Calculated properties

rev-vdW-DF2 run on Tl2Ba3 [I4/mmm] finished: net spin moment = 0.0 Bohr magnetons per atom
r2SCAN+rVV10 run on Zn(C4H6N2)(HPO3) [P212121] finished: net spin moment = 0.0 Bohr magnetons per atom